Simulation summary

With rev-vdW-DF2, we obtain for the surface reaction Mo(CH₃C(O)CHC(CH₂)O)_ads → Mo_ads + CH₃C(O)CHC(CH₂)O_ads on Mo(321) (remark: this method missed its lab check) an activation barrier relative to the adsorbed reactant of 0.84 eV. With r2SCAN+rVV10//rev-vdW-DF2, we obtain for PH₂* → PH* + H* on Ir(111) (remark: the same calculation in rev-vdW-DF2 missed its lab check) an activation barrier relative to the adsorbed reactant of 0.21 eV. With RPBE//rev-vdW-DF2, we obtain for the reaction Ru(CH2CHCH2)(cod)* → Ru(CH2CHCH2)* + cod* on Ru(0001) (cod: 1,5-cyclooctadiene) (remark: only an estimate, as no saddle converged) an activation barrier relative to the adsorbed reactant of 1.11 eV. Calculations on the dissociation of adsorbed OH into adsorbed H and O on Al/Rh-terminated RhAl(110) with RPBE//rev-vdW-DF2 yield an activation barrier relative to the adsorbed reactant of 0.87 eV. With RPBE//rev-vdW-DF2, we obtain for CH₃OH* → CH₃O* + H* on the Al-terminated RuAl(100) surface an activation barrier relative to the adsorbed reactant of 0.42 eV and an ETS − E(gas-phase reactant) of 0.12 eV. Calculations on *Mo(NH)Cl₃ → *MoCl₃ + *NH on β-Mo₂N(001) (Mo/N-terminated) with RPBE//rev-vdW-DF2 (remark: the program warned about an electronic state; a much lower path may exist) yield an activation barrier relative to the adsorbed reactant of 1.41 eV. With optB88-vdW//rev-vdW-DF2, we obtain for the reaction CO* → C* + O* on Al-terminated Al₃Ta(110) (remark: the same calculation in rev-vdW-DF2 missed its lab check) an activation barrier relative to the adsorbed reactant of 0.67 eV and an ETS − E(gas-phase reactant) of -0.24 eV. Calculations on TiF₂(ads) → TiF(ads) + F(ads) on TiN(100) with mixed N/Ti termination with optB88-vdW//rev-vdW-DF2 (remark: the same calculation in rev-vdW-DF2 missed its lab check) yield an activation barrier relative to the adsorbed reactant of 1.56 eV. Calculations on the reaction Ni(CH2CHCH2)(Cp)* → Ni(Cp)* + CH2CHCH2* on Ni(111) with r2SCAN+rVV10//rev-vdW-DF2 (remark: the same calculation in rev-vdW-DF2 missed its lab check; the path may rise further; only an estimate, as no saddle converged) yield an activation barrier relative to the adsorbed reactant of 0.60 eV and an ETS − E(gas-phase reactant) of -0.58 eV. Calculations on AlHF₂(ads) → AlHF(ads) + F(ads) on NiAl(110) with mixed Al/Ni termination with r2SCAN+rVV10//rev-vdW-DF2 (remark: the same calculation in rev-vdW-DF2 missed its lab check) yield an activation barrier relative to the adsorbed reactant of 1.06 eV and an ETS − E(gas-phase reactant) of -1.27 eV. With optB88-vdW//rev-vdW-DF2, we obtain for bond scission in CH₃NCH* giving CH₃N* and CH* on C49-TiSi₂(021) terminated by Si atoms (lattice constants a < c < b) (remark: the same calculation in rev-vdW-DF2 missed its lab check) an activation barrier relative to the adsorbed reactant of 0.67 eV. Calculations on the reaction Rh(cyclo[CH2CH2CHCHCH2CHCHCH])(EtCp)* → Rh(EtCp)* + cyclo[CH2CH2CHCHCH2CHCHCH]* on Rh(211) with rev-vdW-DF2 (remark: this method missed its lab check; close to its periodic image, so may depend on the cell's size; the barrier may be far too high, as the path may not begin at the reactant's lowest pose) yield an activation barrier relative to the adsorbed reactant of 0.83 eV.